{"compound": "gas-phase reaction GaMe3 + H2S → GaMe2(SH) + CH4", "method": "transition-state theory on CCSD(T)//PBE0-D3(BJ)", "remark": "not checked against measurements; the barrier from the reactants' complex may be much higher", "log10 of the rate per molecule in s⁻¹ under 100 Pa of the co-reactant (200 °C)": -3.4, "log10 of the rate per molecule in s⁻¹ under 100 Pa of the co-reactant (300 °C)": -2.3, "log10 of the rate per molecule in s⁻¹ under 100 Pa of the co-reactant (400 °C)": -1.5}
{"compound": "the gas-phase reaction WCl5 + NH3 → WCl4(NH2) + HCl", "method": "transition-state theory on r²SCAN-D4//PBE0-D3(BJ)", "remark": "not checked against measurements; spin-orbit coupling is treated only roughly; the barrier from the reactants' complex may be much higher", "log10 of the rate per molecule in s⁻¹ under 100 Pa of the co-reactant (200 °C)": 1.1, "log10 of the rate per molecule in s⁻¹ under 100 Pa of the co-reactant (300 °C)": 1.4, "log10 of the rate per molecule in s⁻¹ under 100 Pa of the co-reactant (400 °C)": 1.6}
{"compound": "gas-phase reaction Ga(tBu)3 + H2O → Ga(tBu)2(OH) + isobutane", "method": "transition-state theory on ωB97M(2)//PBE0-D3(BJ)", "remark": "not checked against measurements; the barrier from the reactants' complex may be much higher", "log10 of the rate per molecule in s⁻¹ under 100 Pa of the co-reactant (200 °C)": -2.7, "log10 of the rate per molecule in s⁻¹ under 100 Pa of the co-reactant (300 °C)": -1.8, "log10 of the rate per molecule in s⁻¹ under 100 Pa of the co-reactant (400 °C)": -1.2}
{"compound": "gas-phase reaction Ti(NMe2)4 + HF → TiF(NMe2)3 + HNMe2", "method": "transition-state theory on PBE0-D3(BJ)", "remark": "not checked against measurements; the reactants first form a complex; the barrier from the reactants' complex may be much higher; at the collision or kT/h limit", "log10 of the rate per molecule in s⁻¹ under 100 Pa of the co-reactant (200 °C)": 6.9}
{"compound": "gas-phase reaction WCp2H2 + NH3 → WCpH2(NH2) + CpH", "method": "transition-state theory on r²SCAN-D4//PBE0-D3(BJ)", "remark": "not checked against measurements; the saddle lies below the separated products; the barrier from the reactants' complex may be much higher", "log10 of the rate per molecule in s⁻¹ under 100 Pa of the co-reactant (200 °C)": -15.1, "log10 of the rate per molecule in s⁻¹ under 100 Pa of the co-reactant (300 °C)": -12.0, "log10 of the rate per molecule in s⁻¹ under 100 Pa of the co-reactant (400 °C)": -9.9}
{"compound": "gas-phase reaction Mo(EtCp)2H2 + H2 → Mo(EtCp)H3 + EtCpH", "method": "transition-state theory on ωB97M(2)//PBE0-D3(BJ)", "remark": "not checked against measurements; the saddle lies below the separated products; far from the other functionals; a ground state's spin is unsure; the products need a change of spin; oxidative addition wasn't searched", "log10 of the rate per molecule in s⁻¹ under 100 Pa of the co-reactant (200 °C)": -28.6, "log10 of the rate per molecule in s⁻¹ under 100 Pa of the co-reactant (300 °C)": -22.8, "log10 of the rate per molecule in s⁻¹ under 100 Pa of the co-reactant (400 °C)": -18.8}
{"compound": "gas-phase reaction Sb(NEt2)3 + H2O → Sb(NEt2)2(OH) + HNEt2", "method": "transition-state theory on ωB97M-V//PBE0-D3(BJ)", "remark": "not checked against measurements; the barrier from the reactants' complex may be much higher", "log10 of the rate per molecule in s⁻¹ under 100 Pa of the co-reactant (200 °C)": -0.8, "log10 of the rate per molecule in s⁻¹ under 100 Pa of the co-reactant (300 °C)": -0.3, "log10 of the rate per molecule in s⁻¹ under 100 Pa of the co-reactant (400 °C)": 0.1}
{"compound": "gas-phase reaction ZrCp(NMe2)3 + H2O → Zr(NMe2)3(OH) + CpH", "method": "transition-state theory on PBE0-D3(BJ)", "remark": "not checked against measurements; the barrier from the reactants' complex may be much higher", "log10 of the rate per molecule in s⁻¹ under 100 Pa of the co-reactant (200 °C)": -5.7, "log10 of the rate per molecule in s⁻¹ under 100 Pa of the co-reactant (300 °C)": -4.2, "log10 of the rate per molecule in s⁻¹ under 100 Pa of the co-reactant (400 °C)": -3.2}